{"formula": "Zr3Pd4Bi2Sb2 (001) surface", "sg": "I-42m, tetragonal", "case": "a half layer of ZrBi2 termination above 2 Pd, from the bulk band edges", "xc": "r2SCAN", "electron affinity [eV]": 3.77}
{"formula": "LaCuZnP2 (10-12) surface", "sg": "P3m1, trigonal", "case": "P termination above Zn, from the bulk band edges", "xc": "HSE06", "electron affinity [eV]": 3.84}
{"formula": "Ba4Ti3O10 (001) surface", "sg": "I4/mmm, tetragonal", "case": "BaO termination above TiO2, from the bulk band edges", "xc": "r2SCAN", "electron affinity [eV]": 0.97}
{"formula": "La5Si3O13", "sg": "P63/m", "case": "(10-11) surface, ending in half a plane of O over La, O, half a plane of O and LaSiO, from the bulk band edges", "xc": "r2SCAN", "electron affinity [eV]": 2.68}
{"formula": "AgCoPO4 (011) surface", "sg": "P-1, triclinic", "case": "2 O termination above AgCoP, from the bulk band edges", "xc": "r2SCAN+U", "electron affinity [eV]": 4.38}
{"formula": "La2MoO6 (101) surface", "sg": "I-42m, tetragonal", "case": "La termination above O, from the bulk band edges", "xc": "r2SCAN", "electron affinity [eV]": 2.05}
{"formula": "La2CrO6 (001) surface", "sg": "C2/c, monoclinic", "case": "LaO termination above O, from the bulk band edges", "xc": "r2SCAN", "electron affinity [eV]": 3.17}
{"formula": "BaMg2Si2O7 (11-2) surface", "sg": "C2/c, monoclinic", "case": "Ba (out of BaO) termination above Ba, O (out of BaO) and 4 O, from the bulk band edges", "xc": "HSE06", "electron affinity [eV]": 0.18}
{"formula": "33R-SiC (10-11) surface", "case": "SiC termination above SiC and SiC, from the bulk band edges", "measured": "SiC (4H, P63mc): electron affinity 3.7 eV (approximate)", "xc": "r2SCAN", "electron affinity [eV]": 3.65}
{"formula": "CaCo2F6 (10-10) surface", "sg": "P-31m, trigonal", "case": "CoF2 termination above CaF2, from the bulk band edges", "xc": "r2SCAN+U", "electron affinity [eV]": 2.26}
{"formula": "Sr4OCl6", "sg": "P63mc", "case": "(10-10) surface, ending in Cl over 2 Cl, from the bulk band edges", "xc": "r2SCAN+rVV10", "electron affinity [eV]": 1.37}
{"formula": "MgNb2O4 (011) surface", "sg": "Pbcm, orthorhombic", "case": "a half layer of Nb termination above 2 O, MgNb, 2 O and Nb, from the bulk band edges", "xc": "r2SCAN", "electron affinity [eV]": 2.32}